Calculated properties

With PBEsol, we obtain for scandium indium nitride (Sc₂InN₃) (space group P4/mmm, no. 123) (+4.5% strain along the [001] axis, no transverse cell relaxation) a mean nearest-neighbour distance of 2.259 Å, a shortest center-to-vertex distance in the N coordination polyhedron of 2.253 Å and a maximum distance from N to its first-shell neighbors of 2.463 Å.

With PBE+D3(BJ), we obtain for W3MoS4Se4 (space group Cm) (+1.5% shear strain between [001] and [010]) a mean nearest-neighbour distance of 2.443 Å, a shortest center-to-vertex distance in the Se coordination polyhedron of 2.519 Å and a maximum distance from Se to its first-shell neighbors of 2.539 Å.

Calculations on PdPtGeSi (space group Pmn2₁, no. 31) (in the PtNiGeSi lattice) with PBEsol yield a mean nearest-neighbour distance of 2.426 Å and a Pd-site bond length averaged over the 10 nearest neighbours of 2.616 Å.

Calculations on V6PtPd (space group Pm-3) (+1.5% biaxial strain in the (001) plane, other dimensions held) with PBEsol yield a mean nearest-neighbour distance of 2.457 Å, a shortest center-to-vertex distance in the Pd coordination polyhedron of 2.670 Å and a maximum distance from Pd to its first-shell neighbors of 2.696 Å.